DFT results

compound; case; method; remark; mean initial-state W 4f binding-energy shift (relative to the mean line inside the electrode) [eV]; lowest initial-state W 4f binding-energy shift (relative to the mean line inside the electrode) [eV]; highest initial-state W 4f binding-energy shift (relative to the mean line inside the electrode) [eV]
amorphous HfO2 between W(110) electrodes; model's 4 W atoms bonded to eight W and one O in the electrode in a stack; PBEsol on r²SCAN geometries; "atoms' shifts narrowly missed their lab check; one small model of the interface; the stack has a lower, rebuilt form"; 0.18; 0.04; 0.36